rhombohedral SiGe (No. 160), +1.6% equibiaxial strain in (0001) by Tersoff (force field) => softest optical mode frequency at q = 0 (negative if unstable) 169.7 cm⁻¹